First-principles data

gas-phase reaction InH2F → InH2 + F by PBE0-D3(BJ) → initial-state In-F bond length for the ligand that is lost 1.962 Å, total bond order to the leaving ligand (Wiberg-Mayer analysis) 0.62, relaxed force constant of the breaking bond 310 N/m, Σq_Bader over the atoms of the leaving ligand, reactant state -0.75 e, D_e (frozen fragment geometries) 503 kJ/mol